formula; case; functional; remark; pre-reaction IR intensity summed over their stretching modes, with the field perpendicular to the surface [km/mol]
Si(110) covered with hydrogen except at the reacting site; cell's unreacted Si-H bonds (8, held in place) around the step SiH2Cl* → SiH* + HCl(g) (at two bonded surface atoms (Ge-SiH2Cl and Ge-H)), 1.3 nm² cell; PBEsol Born charges; "not checked against measurements; rough, from few k-points"; 44